{"formula": "Langmuir–Hinshelwood step MoO2Cl2* + B* → MoO2Cl* + BCl* on the (321) surface of Mo precovered with 16.2 B per nm²", "case": "lateral cell area: 1.11 nm²", "xc": "rev-vdW-DF2", "remark": "this method missed its lab check on clean surfaces' barriers; it may split as it lands; the barrier may be far too high, as the path may not begin at the reactant's lowest pose; the surface itself rearranges; the layer rearranges into a higher form than its reference, and a lower one may exist; the search may have missed a lower arrangement of the layer", "energy barrier measured from the isolated adsorbed reactants [eV]": 1.40}
{"formula": "hydroxylated hexagonal La2O3(0001), with 10.0 OH per nm²", "case": "band of the Mo-O stretch of O bonded to three La and Mo (mixed with the symmetric La-O stretch of O bonded to three La and Mo; one mode per cell) at the reacting site after the step O-H* + MoO2Cl2 → O-MoO2Cl* + HCl, 1.2 nm² cell", "xc": "PBEsol", "remark": "such values missed their lab check in r2SCAN+rVV10; one of several forms of this termination; the product may have lower forms", "harmonic vibrational frequency [1/cm]": 732}
{"formula": "amorphous GaZnO_x (Ga/Zn = 1/2)", "case": "O atom (bonded to 1 Ga and 3 Zn; 2.53 Å from the defect) at interstitial H (charge -1; as H on metal; nearest metals Zn at 1.7 Å, Ga at 1.7 Å, Zn at 2.7 Å, Zn at 3.0 Å and Zn at 3.1 Å)", "xc": "LAK on r2SCAN geometries", "remark": "such values missed their lab check; a learned potential made the glass; usually not the lowest form at this charge", "¹⁷O QCC (C_Q) [MHz]": 1.90}
{"formula": "reaction Hf(NH2)(Cp)* → Hf(NH2)* + (Cp)* on Hf/N-terminated HfN(100)", "xc": "harmonic transition-state theory on r2SCAN+rVV10//rev-vdW-DF2", "remark": "the same calculation in rev-vdW-DF2 missed its lab check on barriers; the saddle has no imaginary mode on a rigid slab; close to its periodic image, so may depend on the cell's size; DFT didn't follow the whole path", "base-10 logarithm of the forward reaction rate constant in s⁻¹ at 200 °C": -5.5, "base-10 logarithm of the forward reaction rate constant in s⁻¹ at 300 °C": -2.3, "base-10 logarithm of the forward reaction rate constant in s⁻¹ at 400 °C": 0.0, "lg(k_rev/s⁻¹) at 300 °C, site-normalised, unit coverages": 7.5}